Simulation summary

1. InGaZnO$_4$ in P2/m, Al–Si defect pair (AlGa–SiGa), Ga and Zn ordered in rows, charge +1, C1 but nearly Cs symmetry, local vibrational mode: the 5th highest of 6: DFT-r2SCAN normalized kinetic energy distribution (KED) weight in the mode for a neighboring O atom 1.74 Å away from the defect's Al 0.36, mode kinetic energy fraction on the defect Al 0.17, mode kinetic energy fraction on the defect Si 0.11, kinetic energy distribution (KED) fraction for the more strongly contributing of 2 O atoms located 1.66 Å from the defect Si 0.11, kinetic energy distribution (KED) fraction for the more weakly contributing of 2 O atoms located 1.66 Å from the defect Si 0.11, normalized kinetic energy distribution (KED) weight in the mode for a neighboring O atom 1.67 Å away from the defect's Si 0.08
2. hexagonal La2O3 in P-3m1, interstitial H next to interstitial H, charge +2, at a 4-fold site of O, C1 but nearly Cs symmetry, local vibrational mode: the 3rd highest of 6, a bend or wag of H across its bond to O: DFT-r2SCAN KE(H)/KE(mode) for one of the defect's two H atoms 0.92, fractional contribution to the mode's kinetic energy from the defect's other hydrogen atom 0.06, inclination to the c axis of the motion of one atom of the defect's hydrogen pair 82 °